Computed values

compound  space group  method  result
Ba1 In2 Zn2  P4/nmm  r²SCAN  absorption cross section per unit volume of a small sphere in water from 400 to 700 nm 16 μm²/μm³; absorption cross section per unit volume of a small sphere in water from 700 to 1350 nm 6.8 μm²/μm³
LaRuPF  P4/nmm  r²SCAN  avg. Bader charge (La) 1.87 e; avg. Bader charge (Ru) -0.27 e; avg. Bader charge (P) -0.75 e; avg. Bader charge (F) -0.85 e
Ag1 Ca2 Rh4 Sb3  P-4m2  r²SCAN  interband contribution to ε2 at 0.5 eV 60; interband contribution to ε2 at 0.75 eV 37; interband contribution to ε2 at 1 eV 34; interband contribution to ε2 at 1.25 eV 28; interband contribution to ε2 at 1.5 eV 21; interband contribution to ε2 at 2 eV 13
B4 Mo1 Nb1 Ta2  Amm2  r²SCAN  CIE 1976 lightness 78; CIE a* 0.00; CIELAB b* 9; chroma C* 9
Ga1 Y1 Zr2  Cmcm  r²SCAN  CIE 1976 lightness 75; CIE a* 7; CIELAB b* -2; chroma C* 7
O8 Pu1 S2 Tl1  C2/m  r2SCAN shifted to the HSE06 gap  direct-transition absorption onset at α = 1 × 10⁴ cm⁻¹ 4.10 eV; calculated E_onset − Eg 0.37 eV; direct-transition absorption onset at α = 10 × 10⁴ cm⁻¹ 6.75 eV; direct contribution to the absorption coefficient at 589 nm 0.00 per μm; ideal solar conversion efficiency of a 0.5 micron thick PV cell without phonon-assisted absorption 0.0 %
CaLa2CoO6  P-1  r2SCAN+U shifted to the HSE06 gap  direct-transition absorption onset at α = 1 × 10⁴ cm⁻¹ 3.20 eV; calculated E_onset − Eg 0.09 eV; direct-transition absorption onset at α = 10 × 10⁴ cm⁻¹ 3.55 eV; direct contribution to the absorption coefficient at 589 nm 0.00 per μm; ideal solar conversion efficiency of a 0.5 micron thick PV cell without phonon-assisted absorption 2.8 %
Ag1 Ni9 V2  P4/mmm  r²SCAN  atomic volume 11.2 Å^3/atom
Ga5 Mg5 Zn2  C2/m  r²SCAN  interband contribution to ε2 at 3 eV 12; interband contribution to ε2 at 5 eV 2.5
Ag5 Bi1 F8  I-4m2  r2SCAN shifted to the HSE06 gap  n⊥c (λ = 589 nm) 1.91; index of refraction along c at a wavelength of 589 nm 1.94
As1 Br4 Tl1  C2/c  r2SCAN+rVV10  formation energy from the elements -0.61 eV per atom
Co1 In1 La4 Te1  Cmcm  r²SCAN  unscreened free-electron (Drude) plasma energy 2.28 eV; minimum principal-axis bare plasma energy ħω_p,min 1.86 eV; energy of the lowest plasmon mode 10.77 eV; localized surface plasmon resonance quality factor −ε1/ε2 at 633 nm 0.02; solar energy absorption of an opaque layer 49 %; visible light transmittance of a 10 nm film 36 %